Computed values

Within r2SCAN meta-GGA, ordered Ni$_3$Ge$_{0.5}$Si$_{0.5}$ in P4/mmm is found to have a ρ$_{calc}$ of 8.78 g/cm3, a decomposition energy ΔE$_d$ (compound minus competing phases) of 0 meV per atom, a cohesive energy of the solid of 4.90 eV/atom and a DOS at the Fermi level of 0.52 per eV per atom.
the Cd(10$\bar{1}$0)–1L ZrSe$_3$ interface was studied in r2SCAN+rVV10 (remark: the sheet didn't stay whole), where its sheet-induced vacuum level shift equals 0.985 eV.
Pm$\bar{3}$m LaCd(100)/P4$_2$/nmc ZrO$_2$(001) was studied in r2SCAN+rVV10, where its closest atomic contact across the interface equals 2.27 angstrom and its interfacial dipole energy equals -1.13 eV.
P2$_1$/m ZrTe$_3$(001)/Fm$\bar{3}$m Cu(110), lattice match 2 was studied in r2SCAN+rVV10, where its interfacial work of separation equals 1.33 J/m2, its closest atomic contact across the interface equals 2.55 angstrom and its work function of ZrTe$_3$ minus that of Cu equals 0.536 eV.
Within r2SCAN+rVV10 with HSE06 band edges, a film of F$\bar{4}$3m ZnSe(110) on R$\bar{3}$m LaCuO$_2$(01$\bar{1}$2), lattice match 2 is found to have a barrier height for holes going from ZnSe to LaCuO$_2$ of 0.102 eV and a barrier height for electrons going from LaCuO$_2$ to ZnSe of -1.37 eV.
Within r2SCAN+rVV10 with HSE06 band edges, a film of P6$_3$/mmc LiO(10$\bar{1}$0) on Cmce LaOS(110) is found to have a barrier height for holes going from LiO to LaOS of -2.48 eV and a barrier height for electrons going from LaOS to LiO of -0.627 eV.
Within r2SCAN+rVV10 with HSE06 band edges, a film of Cc Cu$_2$SnS$_3$(010) on Pm$\bar{3}$m Na$_3$OCl(110) is found to have a barrier height for holes going from Cu$_2$SnS$_3$ to Na$_3$OCl of 0.524 eV and a barrier height for electrons going from Na$_3$OCl to Cu$_2$SnS$_3$ of -2.53 eV.
La$_3$MgBi$_5$(10$\bar{1}$0) in P6$_3$/mcm was studied in r2SCAN+rVV10, where its workfunction equals 3.90 eV.